Hg3GaOF7 (P3m1); r2SCAN+D4; total magnetic moment per atom: 0.00 μ_B/atom
Sr4CoTaO8 (strontium cobalt tantalum oxide) (Cmmm, no. 65); DFT (r2SCAN); electronic part of the relative permittivity (εel): 4.58; minimum optical vibrational frequency: 104 cm^-1; highest Γ-point phonon frequency including LO–TO splitting: 860 cm^-1; maximum principal refractive index n_max: 2.16; largest principal value of Z*(Ta): 7.71 e
Sc3AlO (scandium aluminum oxide) (Pm-3m, no. 221); phonons alone in r2SCAN, at 300 K; electron λ_mfp (300 K, r2SCAN): 4.6 nm
Pd2AgH2 (palladium silver hydride) (P-3m1, no. 164); DFT (PBEsol); twice the first moment of the Eliashberg function α²F(ω): 1387 meV²; ωln: 20.0 meV